Simulation summary

According to HSE06, Sb<sub>As</sub> (site 3 of 4) in monoclinic In<sub>2</sub>Ga<sub>2</sub>Al<sub>3</sub>As<sub>7</sub> (space group Cm, #8) (1 of 14 replaced) has a calculated width of the largest electronic gap close to E<sub>F</sub> of 1.258 eV and a calculated occupied-unoccupied gap of 1.258 eV.